r²SCAN predicts that Ba8PtP2 in C2/m has an energy of formation of -0.71 eV per atom.
r²SCAN+rVV10 predicts that CsBiSiS4 in P2_1/c has an energy of formation of -0.97 eV per atom.
r²SCAN predicts that Y8IrPd2 in C2/m has an energy of formation of -0.51 eV per atom.
r²SCAN gives Ru3AlGe2 in Cmmm an energy of formation of -0.43 eV per atom.
r²SCAN predicts that CaYAsS in R3m has an energy of formation of -2.05 eV per atom.
r²SCAN predicts that LaEuPt2 in Amm2 has an energy of formation of -1.17 eV per atom.
r²SCAN gives Hf4FePd in P4/mcc an energy of formation of -0.24 eV per atom.
r²SCAN predicts that Mg14CrCu in Amm2 has an energy of formation of 0.06 eV per atom.
r²SCAN+U+rVV10 gives RbLiCoBr4 in P2_1/m an energy of formation of -1.33 eV per atom.
r²SCAN+U gives NiAuF5 in C2/c an energy of formation of -1.58 eV per atom.
r²SCAN+rVV10 predicts that Cr2SbTe6 in P-31m has an energy of formation of -0.27 eV per atom.
r²SCAN+U predicts that Mn7BO12 in I4_1/acd has an energy of formation of -2.10 eV per atom.